DFT results

## Co4Ga3Ge (P4/mmm), +0.5% uniaxial strain along [110]
r2SCAN results
a: 2.865 Å
unit-cell edge length c: 11.43 Å
density ρ: 9.155 g/cc
average nearest-neighbor distance ⟨d_NN⟩: 2.456 Å
minimum distance from Ga to its nearest neighbors: 2.460 Å
largest Ga–ligand distance in the first coordination shell: 2.530 Å

## CaMg2Hg2 (I4/mmm)
PBEsol results
lowest optical phonon frequency at Γ (imaginary shown as negative): 51.45 cm^-1

## Sr2YNbO6 (C2/m)
MACE-MPA-0+D3(BJ) (machine-learned potential) results
arithmetic mean of the Voigt and Reuss shear moduli: 63.56 GPa
isotropic Young's modulus in the Voigt–Reuss–Hill (VRH) scheme: 164.8 GPa
Poisson's ratio ν_H in the Hill approximation: 0.297
v_L (polycrystal): 6.485 km/s
v_t (polycrystal): 3.487 km/s
Debye temperature Θ_D from the average sound velocity: 476.5 K

## RbAu3Te2 (P-3m1)
optPBE-vdW results
remark: doubtful: it relaxed to a cell whose proportions differ from the given one's by over 8%
bulk elastic modulus: 13 GPa